Calculated properties

We ran HSE06 + SOC on electrons as charge carriers in Cs$_{2}$ZrO$_{3}$ (cesium zirconate) [Cmcm] and found that its S at carrier concentration 1e+18 cm⁻³ and T = 300 K is -506 μV/K, its S at carrier concentration 1e+19 cm⁻³ and T = 300 K is -313 μV/K, its S at carrier concentration 1e+20 cm⁻³ and T = 300 K is -150 μV/K and its S at carrier concentration 1e+21 cm⁻³ and T = 300 K is -44 μV/K.
When ThMnTe$_{3}$ [Cmcm] is calculated with r²SCAN+rVV10, the isochoric specific heat capacity (298 K) is 0.182 J/g·K.